Computed values

We ran DFT-r2SCAN on a substitutional Pb impurity at the Ga site (site 1 of 3) in Al1 As2 Ga1 in P3m1 (substitution level 1/12) (remark: doubtful: the moment doesn't fit the electron count, so bands are partly filled on this k-mesh) and found that its net spin moment of the cell is 0.735 μB and its largest spin moment on one atom is 0.064 μB.
We ran DFT-PBEsol on Mg substituting for Mn in MnZnGa2 in P4/mmm (1 in 8) and found that its substitution energy is 0.27 eV.
We ran PET-OMat-S (machine-learned potential) on In3 S2 Se2 in C2/m and found that its bulk modulus is 38 GPa.
When a substitutional As impurity at the Se site (next to 3 Ba, 2 Ca and 1 Sr) in Ba2 Ca1 Se4 Sr1 in P2/m (substitution level 1/24) is calculated with DFT-HSE06, the lattice constant a is 7.826 Å, the lattice constant b is 4.514 Å, the lattice constant c is 7.796 Å, the mean distance from the doped site to its 6 nearest neighbours is 3.226 Å and the change in volume per atom is 0.230 %.
When Ga2Al3BSb5As in Cm is calculated with DFT-r2SCAN, the mean electron mass is 0.19 electron masses.
We ran DFT-r2SCAN on a neutral Cs self-interstitial in Cl6 Cs1 Li1 Te1 in P312 (27 atoms/cell) (remark: doubtful) and found that its net spin moment of the cell is 1 μB.
We ran DFT-r2SCAN on a substitutional S impurity at the O site (site 3 of 3) in Li1 O6 Pb2 Ru1 in P2₁/c (substitution level 1/24) and found that its lattice constant a is 5.529 Å, its lattice constant b is 5.583 Å, its lattice constant c is 9.743 Å, its mean distance from the doped site to its nearest neighbour is 2.320 Å and its change in volume per atom is 3.539 %.
When a neutral In vacancy (next to 4 P) in In3Ga3P4As2 in Pmm2 (24-atom cell) is calculated with DFT-HSE06 (remark: doubtful: the moment doesn't fit the electron count, so bands are partly filled on this k-mesh), the calculated widest gap near the Fermi level is 0.824 eV, the calculated gap between filled and empty levels is 0.000 eV, the net spin moment of the cell is 0.750 μB and the largest spin moment on one atom is 0.087 μB.